Calculated properties

Task: estimate the LAK on r²SCAN geometries result for the Ia-3 phase of In2O3 in which sulfur substitutes for 4.17% of the oxygen atoms (1.9×10²¹ dopants per cm³) (periodic charge-neutral doping, pristine r2SCAN lattice constants, SOC not included) (remark: the same calculation in HSE06 missed its lab check; other states lie between the host-like edges).
Answer: calculated bandgap shift upon doping, measured between the host-like band edges 0.180 eV

Q: What does GGA-PBEsol give for the band of the Ge-S stretch of SH bonded to Ge (mixed with the Ge-S stretch of S bonded to Ge and Si; 2 modes per cell) at the reacting site after the step S-H* + SiMe3(NMe2) → S-SiMe3* + HNMe2 on Ge(100)-(2×1), with one SH and one H on each dimer, and every SH on the same side of the row (1.3 nm² cell) (remark: the product may have lower forms)?
A: The intensity-weighted ⟨ν̃_harm⟩ is 365 cm⁻¹.

Task: estimate the GGA-PBEsol result for layered hexagonal (held flat) AlN with Ca on 16.7% of the cation sites and Ti on 16.7% of the cation sites (clamped to the wurtzite phase's (0001) plane at 0% biaxial strain, one quasi-random Al32Ca8Ti8N48 cell) (remark: not checked against measurements).
Answer: a-axis lattice constant 3.255 Å and lattice parameter c 4.516 Å

Q: What does r²SCAN molecular dynamics give for the recoil ejection of Hf(NH3) from the surface of aminated monoclinic HfO2(001), with 3.8 bridging NH2 and 3.8 bridging OH per nm², then modified (added HF: 0.9 per nm²) (19.27 eV recoil of Hf(NH3) as a whole along the outward surface normal, with 5 Hf-O and 1 Hf-F bonds to the surface and Hf 2.72 Å below the highest atom, 1.06 nm² cell, 0 K, single trajectory) (remark: may be off, as the trajectory didn't conserve energy well)?
A: The increase in potential energy at t = 412.73 fs is 13.42 eV and the increase in potential energy at t = 442.15 fs is 12.52 eV.